Simulation summary

Compound; Method; Density of states within about 0.2 eV of the Fermi level [states/eV per atom]; Mean Fermi velocity [10⁵ m/s]
NiAs-type PtSn; WC; 0.371; 10.12